2H-SnS2 (P-3m1) / r²SCAN+rVV10 / maximum phonon frequency at Γ with the non-analytical term correction: 359 cm⁻¹
hcp Mg (P63/mmc) / r²SCAN+D4 (remark: the same as without the splitting, since it has no polar mode) / maximum phonon frequency at Γ with the non-analytical term correction: 266 cm⁻¹
zinc-blende copper(I) bromide / LDA / maximum phonon frequency at Γ with the non-analytical term correction: 177 cm⁻¹ / zone-center LO phonon frequency: 177 cm⁻¹; vs measured: zone-centre LO phonon = 169 cm⁻¹ (from spacing of broad-band emission structure, low temperature, luminescence phonon structure)
cubic europium(II) fluoride / optB86b-vdW (remark: the same as without the splitting, since it is a metal in optB86b-vdW) / maximum phonon frequency at Γ with the non-analytical term correction: 281 cm⁻¹; vs measured: zone-centre LO phonon = 347 cm⁻¹ (fluorite, 298 K)
trigonal lithium hexafluorozirconate / B3LYP / maximum phonon frequency at Γ with the non-analytical term correction: 618 cm⁻¹
tetragonal spinel zinc manganite / r²SCAN+D4 (remark: with HSE06's ε∞) / maximum phonon frequency at Γ with the non-analytical term correction: 734 cm⁻¹
Na2Ti3O7 (P21/m) / r²SCAN+D3 / maximum phonon frequency at Γ with the non-analytical term correction: 966 cm⁻¹
calcite-type iron borate / HSE06 / maximum phonon frequency at Γ with the non-analytical term correction: 1394 cm⁻¹
Li₃NiCoMnO₆ (C2, no. 5) / PBE+U / maximum phonon frequency at Γ with the non-analytical term correction: 641 cm⁻¹
wittichenite BiCu₃S₃ / BLYP / maximum phonon frequency at Γ with the non-analytical term correction: 304 cm⁻¹
zinc-blende indium phosphide / r²SCAN0 / maximum phonon frequency at Γ with the non-analytical term correction: 354 cm⁻¹ / zone-center LO phonon frequency: 354 cm⁻¹; vs measured: zone-centre LO phonon = 345 cm⁻¹ (bulk reference value)
CuCrO2 (R-3m) / PBE / maximum phonon frequency at Γ with the non-analytical term correction: 696 cm⁻¹
rock-salt nickel oxide / r²SCAN+D4 (remark: with HSE06's ε∞) / maximum phonon frequency at Γ with the non-analytical term correction: 602 cm⁻¹ / zone-center LO phonon frequency: 602 cm⁻¹; vs measured: zone-centre LO phonon = 580 cm⁻¹
perovskite YTiO₃ (Pnma, no. 62) / PBE+D3 (remark: the same as without the splitting, since it is a metal in PBE+D3) / maximum phonon frequency at Γ with the non-analytical term correction: 532 cm⁻¹
Nb₂CAs MAX phase (P6₃/mmc, no. 194) / r²SCANh (remark: the same as without the splitting, since it is a metal in r²SCANh) / maximum phonon frequency at Γ with the non-analytical term correction: 609 cm⁻¹
fluorite-type barium fluoride / revPBE+D3 / maximum phonon frequency at Γ with the non-analytical term correction: 324 cm⁻¹ / zone-center LO phonon frequency: 324 cm⁻¹; vs measured: zone-centre LO phonon = 326 cm⁻¹ (infrared absorption)
franklinite (zinc ferrite) / PBE0 / maximum phonon frequency at Γ with the non-analytical term correction: 681 cm⁻¹
orthorhombic potassium sulfate / PBE+D3 / maximum phonon frequency at Γ with the non-analytical term correction: 1148 cm⁻¹
cubic cobalt(II,III) oxide / PBEsol, harmonic, on the crystal relaxed again in that / maximum phonon frequency at Γ with the non-analytical term correction: 643 cm⁻¹
rock-salt NbC (Fm-3m) / BLYP (remark: the same as without the splitting, since it is a metal in BLYP) / maximum phonon frequency at Γ with the non-analytical term correction: 473 cm⁻¹
AlB2-type magnesium diboride (P6/mmm, no. 191) / BEEF-vdW (remark: the same as without the splitting, since it is a metal in BEEF-vdW) / maximum phonon frequency at Γ with the non-analytical term correction: 681 cm⁻¹
beryllium (P6₃/mmc, no. 194) / BEEF-vdW (remark: the same as without the splitting, since it has no polar mode) / maximum phonon frequency at Γ with the non-analytical term correction: 708 cm⁻¹
ruthenium dioxide (P4₂/mnm, no. 136) / AM05 (remark: the same as without the splitting, since it is a metal in AM05) / maximum phonon frequency at Γ with the non-analytical term correction: 709 cm⁻¹
neodymium zirconate (Fd3̄m, no. 227) / PBE+D3 / maximum phonon frequency at Γ with the non-analytical term correction: 738 cm⁻¹